Crystal  System  Functional  Ionization energy [eV]
HfSe₂  2D form  LDA  5.78